Au$_{7}$AgCuSn$_{3}$ (space group Imm2), [010] axis strained uniaxially by +2.4%
functional: GGA-PBEsol
density of states within about 0.4 eV of the Fermi level: 0.301 states/eV per atom
energy relative to the unstrained cell: 1.595 meV/atom
uniaxial stress, positive in tension: 1.149 GPa

HfTaV$_{2}$O$_{6}$ (space group R3)
functional: v2-sregTM
density of states within about 0.2 eV of the Fermi level: 0.378 states/eV per atom
spin polarisation near the Fermi level: 68.44 %
largest spin moment on one atom: 2.284 μB

RhNiAgAl$_{3}$ (space group Amm2)
functional: MACE-MPA-0 (machine-learned potential)
lowest optical phonon at the zone centre (negative if imaginary): 64.58 cm⁻¹

Ba$_{2}$SrIrSe$_{6}$ (space group Fm$\bar{3}$m)
functional: r²SCAN
volume: 30.0 Å³/atom

KO (dipotassium peroxide) (space group Cmce), [100] axis strained uniaxially by +0.75%
functional: DFT-LDA
hole mass (harmonic mean over directions): 3.443 m_e
energy relative to the unstrained cell: 0.186 meV/atom
uniaxial stress, positive in tension: 0.469 GPa

Ba2CaMgCd2P2As2 (space group Cm)
functional: MN12-SX
calculated smallest direct gap: 1.385 eV

BaLuP2O8 (space group P-3m1), +1% biaxial strain in the (0001) plane
functional: r²SCAN
lattice constant a: 5.410 Å
lattice constant c: 7.500 Å
density: 4.386 g/cm³
mean distance to the nearest neighbour: 1.701 Å
shortest distance from Lu to its first shell of neighbours: 2.180 Å
longest distance from Lu to its first shell of neighbours: 2.180 Å

C$_{6}$H$_{2}$B$_{2}$Cl$_{2}$S$_{4}$ (space group P$\bar{1}$), 2 GPa
functional: r2SCAN+D4
volume: 15.1 Å³/atom

ordered CdSe$_{0.2}$Te$_{0.8}$ (space group I$\bar{4}$m2)
functional: GGA-PBEsol
remark: without LO-TO splitting
highest zone-center phonon: 170 cm-1

BiSe2 (space group P-1), at 4 GPa
functional: rVV10
longest distance from Bi to its first shell of neighbours: 3.280 Å
change in volume: -11.60 %

Mg$_{4}$La$_{4}$Li$_{3}$CdIn$_{4}$ (space group P$\bar{4}$3m)
functional: GAM
density of states within about 0.4 eV of the Fermi level: 0.922 states/eV per atom

Ag2NiAu (space group P4/mmm), at 4.5 GPa
functional: r²SCAN
volume: 15.1 Å³/atom

Y$_{2}$CoNi$_{4}$Ge$_{3}$ (space group P$\bar{4}$m2)
functional: optB88-vdW
remark: doubtful
magnetic moment: 0.19 μB/atom

Zr$_{3}$NbGa$_{2}$C$_{2}$ (space group P$\bar{6}$m2)
functional: MACE-MPA-0 (machine-learned potential)
volume: 16.4 Å³/atom

Mg$_{6}$MnAs$_{2}$ (space group P$\bar{6}$2m), [0001] axis strained uniaxially by -0.75%
functional: DFT-LDA
density of states within about 0.2 eV of the Fermi level: 0.663 states/eV per atom
spin polarisation near the Fermi level: -49.11 %
largest spin moment on one atom: 3.231 μB

IrNiSi$_{4}$ (space group R$\bar{3}$m), [0001] axis strained uniaxially by +0.8%
functional: GGA-PBEsol
volume: 14.2 Å³/atom

MgLaIrGe$_{2}$ (space group F222), F222 configuration
functional: HSE
density of states within about 0.4 eV of the Fermi level: 0.334 states/eV per atom

Ba2CdPb7 (space group P-4m2)
functional: r²SCAN
formation energy: -0.35 eV/atom

NpC$_{6}$ (space group P4/mmm)
functional: HSE
remark: not the ground state
largest spin moment on one atom: 3.616 μB

Hf$_{2}$Ni$_{3}$Si$_{4}$ (space group P$\bar{3}$m1)
functional: MACE-MPA-0 (machine-learned potential)
elastic constant C44: 36.67 GPa
Poisson's ratio (Hill average): 0.363
longitudinal speed of sound in a polycrystal: 5.025 km/s
transverse speed of sound in a polycrystal: 2.327 km/s
elastic Debye temperature: 314.5 K

USSe (space group Pnma), [100] axis strained uniaxially by +1%
functional: r²SCAN
calculated band gap: 0.00 eV

UAsTe (space group I4/mmm)
functional: DFT-LDA
formation energy: -0.59 eV/atom

GaSiP (space group R3m)
functional: GGA-PBEsol
hole mass (harmonic mean over directions): 0.257 m_e
shear modulus (Hill average): 55.31 GPa
Young's modulus (Hill average): 136.8 GPa
elastic constant C11: 165.9 GPa
elastic constant C12: 52.67 GPa

Zn$_{2}$CrSe$_{4}$ (space group P$\bar{4}$2m)
functional: r2SCAN+rVV10
magnetic moment: 0.29 μB/atom